DFT results

Q: What does HSE06 give for Pd₃Sb₂ (Ibam, #72)?
A: The density of states within about 0.2 eV of the Fermi level is 0.330 states/eV per atom.

Q: What does PBEsol give for YUO4 (P4/mmm) (+2.4% biaxial strain in the (001) plane) (remark: doubtful)?
A: The density of states within about 0.2 eV of the Fermi level is 0.850 states/eV per atom and the spin polarisation near the Fermi level is 98.24 %.

Q: What does LAK give for Ru₂MoB₄ (Immm, #71) (on the lattice of MoFe2B4)?
A: The density of states within about 0.2 eV of the Fermi level is 0.473 states/eV per atom.

Q: What does PBEsol give for Al₂NiV₂B₂ (Cmmm, #65)?
A: The density of states within about 0.2 eV of the Fermi level is 0.619 states/eV per atom.

Q: What does EV93 give for La4AsPTe2 (Pmm2)?
A: The density of states within about 0.2 eV of the Fermi level is 0.409 states/eV per atom.

Task: estimate the AM05 result for CdAl2B6 (P6/mmm).
Answer: density of states within about 0.2 eV of the Fermi level 0.106 states/eV per atom

Q: What does LDA give for Ni (nickel) (Fm3̄m, #225) (+0.75% uniaxial strain along [111])?
A: The density of states within about 0.2 eV of the Fermi level is 1.766 states/eV per atom, the mean Fermi velocity is 2.709 10⁵ m/s, the spin polarisation near the Fermi level is -79.13 % and the largest spin moment on one atom is 0.604 μB.
In experiments on unstrained Ni (fcc, Fm-3m), the ordered moment is 0.6 μB (for Ni, 0 K, neutron diffraction).

Q: What does r2SCAN give for In₂NiIr₂Nb₃Mg (Amm2, #38)?
A: The density of states within about 0.2 eV of the Fermi level is 0.470 states/eV per atom, the shear modulus (Hill average) is 75.13 GPa, the Young's modulus (Hill average) is 197.8 GPa, the Poisson's ratio (Hill average) is 0.317, the longitudinal speed of sound in a polycrystal is 5.084 km/s and the transverse speed of sound in a polycrystal is 2.634 km/s.